With HISS, we obtain for Nb2In (I4/mmm) a calculated Eg of 0.00 eV. Calculations on Cd5SSe2Te2 (R3m) with OFR2 yield a density of states within about 0.2 eV of the Fermi energy of 0.204 states/eV per atom. Calculations on W3Ni2 (C2/m) with r2SCAN (remark: without LO-TO splitting) yield a highest Γ-point phonon frequency of 267 cm-1. With r2SCAN+rVV10, we obtain for PtTeF2 (#11) a directionally averaged hole effective mass (harmonic mean) of 0.727 mₑ. Calculations on ordered HfS0.25Se1.75 (#156) with BEEF-vdW yield an electron effective mass m* of 0.51 mₑ. With PBEsol, we obtain for arsenopyrite iron sulfarsenide (at a pressure of 3 GPa) (remark: without LO-TO splitting) a highest Γ-point phonon frequency of 484 cm-1. Calculations on tetragonal scheelite bismuth orthovanadate (under uniaxial strain of +1% in the [001] direction) with GW (G₀W₀@r2SCAN) yield a calculated Eg of 3.49 eV. Calculations on W5Mo4 (#139) with EAM (force field) (remark: without LO-TO splitting) yield a highest Γ-point phonon frequency of 252 cm-1. Calculations on Hf3TiCN2 (#107) with r2SCAN+rVV10 yield a density of states within about 0.2 eV of the Fermi energy of 0.475 states/eV per atom. With r2SCAN+D3(BJ)-ATM, we obtain for Ag2NaTa3O9 (#164) a directionally averaged hole effective mass (harmonic mean) of 1.750 mₑ. Calculations on HfRh3B (Pm-3m) with MACE-MPA-0 (machine-learned potential) (remark: without LO-TO splitting) yield a highest Γ-point phonon frequency of 570 cm-1. With DD-RSH-CAM, we obtain for InGa2AlAs4 (#121) a calculated Eg of 1.22 eV. With r2SCAN, we obtain for Si5C2Ge2Sn (#160) (remark: without LO-TO splitting) a highest Γ-point phonon frequency of 750 cm-1. With HSE06, we obtain for AuInTe4 (C2/m) a K0 of 26 GPa. With PBEsol, we obtain for Pt4AgTiCu4 (#47) a cell volume per atom of 13.7 Å³ per atom. With PBEsol, we obtain for ordered HgSe0.5Te0.5 (#25) a wavenumber of the lowest-lying optical phonon at the Brillouin zone centre (negative if imaginary) of 14.84 cm-1, a κl,avg (300 K) of 0.654 W/mK and an isotropic average of the lattice thermal conductivity tensor at 300 K in the absence of isotopic disorder of 0.655 W/mK. Calculations on IrNiSi2 (#31) with HSE06 yield a density of states within about 0.2 eV of the Fermi energy of 0.114 states/eV per atom. With SevenNet-l3i5 (machine-learned potential), we obtain for BaMg4Ge2Si (P4/mmm) a cell volume per atom of 23.7 Å³ per atom. Calculations on VPd3Au2 (Cmmm) (on the lattice of TiPd3Au2) with r2SCAN (remark: without LO-TO splitting) yield a highest Γ-point phonon frequency of 204 cm-1. Calculations on TiAl2 (#65) with HSE06 yield a density of states within about 0.2 eV of the Fermi energy of 0.290 states/eV per atom. Calculations on ZrCo3Al2 (P4/mmm) with SevenNet-0 (machine-learned potential) yield a wavenumber of the lowest-lying optical phonon at the Brillouin zone centre (negative if imaginary) of 94.43 cm-1. With r2SCAN, we obtain for CaFeC (#129) an a of 3.444 Å, a unit-cell edge length c of 8.082 Å, a density of 3.740 g/cm^3, a mean nearest-neighbour (NN) spacing of 2.233 Å and an average nearest-neighbor distance around Ca (CN = 13) of 3.086 Å. With HSE06, we obtain for Sr2AsI (#166) (under uniaxial strain of +3% in the [1-100] direction) an average transverse strain of -0.710 %. Calculations on CsRbScInO4 (P2/m) with SevenNet-0 (machine-learned potential) yield a ΔHf of -2.02 eV/atom. With PBEsol, we obtain for Pb2AlTaO6 (#225) a direction-averaged optical dielectric constant of 6.582, a polarization-averaged long-wavelength refractive index of 2.566 and a birefringence Δn (ne − no) of 0.000. Calculations on W3Si4 (I4/mmm) with PBEsol yield a K0 of 246 GPa. Calculations on SrBeSbH (#156) with PET-OMAD-S (machine-learned potential) yield an isotropic shear modulus μ (Hill approximation) of 37.43 GPa, a VRH-averaged elastic modulus E of 89.86 GPa, an elastic modulus C11 of 114.9 GPa, an elastic modulus C12 of 26.69 GPa, an elastic modulus C13 of 25.25 GPa and an elastic modulus C33 of 74.58 GPa. Calculations on Hf2SnGeO8 (#35) with r2SCAN yield a density of 8.060 g/cm^3, a mean nearest-neighbour (NN) spacing of 1.977 Å, an a of 6.656 Å, a b-axis lattice constant of 6.665 Å, a unit-cell edge length c of 6.283 Å and an avg. NN distance at the Ge site (6 neighbors) of 1.920 Å. With LDA, we obtain for NaLuO2 (#194) a calculated smallest valence-to-conduction band gap at the same k-point of 3.365 eV. With PET-OMat-S (machine-learned potential), we obtain for InGa5Sb4As2 (P1) a K0 of 46 GPa. With PET-OMAD-S (machine-learned potential), we obtain for CaCd2In (#225) a ΔHf of -0.30 eV/atom. With MS2, we obtain for HfNiSi (#139) a density of states within about 0.2 eV of the Fermi energy of 0.641 states/eV per atom.